Computed values

Mn12F23 (space group Imm2), transition: Curie
functional: r2SCAN+U+rVV10 fit to orders
Curie-Weiss temperature from energy mapping: -23 K